Calculations on Bi3InS6 (P21/m) with r²SCAN yield a formation energy of -0.47 eV per atom.

With HSE06, we obtain for K2Cu2ThS4 (C2/m) a formation energy of -1.40 eV per atom.